Calculated properties

Q: What does PBEsol give for hexagonal Ca3Ag (P-6m2)?
A: The volume is 34 Å³ per atom.

Q: What does HSE06 give for tetragonal Al2SiSe (I-42d) (remark: doubtful: it includes the strain energy of another functional's geometry)?
A: The formation energy is -0.4 eV per atom.